{"formula": "CaAu10Ag2", "sg": "P-1", "case": "neutral Vac_Ag, periodic cell with 26 atoms", "xc": "r2SCAN meta-GGA", "density of states N(E) averaged over approximately EF ± 0.4 eV [states/eV per atom]": 0.247}
{"formula": "Mg2RuGa3", "sg": "R-3m", "case": "Al_Ga, substituted fraction x = 1/12", "xc": "r2SCAN meta-GGA", "density of states N(E) averaged over approximately EF ± 0.4 eV [states/eV per atom]": 0.376}